DFT results

1. LiScIrSb in F-43m: r²SCAN+D3(BJ)-ATM atomic volume 16 Å^3/atom
2. Ba3Ni2O6Zn in C2: rigid-ion Morse (force field) atomic volume 17 Å^3/atom
3. CoCuSn3 in P6_3mc: r2SCAN atomic volume 19 Å^3/atom
4. C5Nb2Ta4 in C2/m: PET-OMat-S (machine-learned potential) atomic volume 12 Å^3/atom
5. PtRh5Al6 in Cmmm: PET-OMat-S (machine-learned potential) atomic volume 14 Å^3/atom
6. Ag12Au2In5 in C2/m: PET-OMat-S (machine-learned potential) atomic volume 20 Å^3/atom
7. ClF3H2Na6 in Cm: PBEsol atomic volume 15 Å^3/atom
8. AgBiBr2Cs2I4 in I4/mmm: PBEsol atomic volume 40 Å^3/atom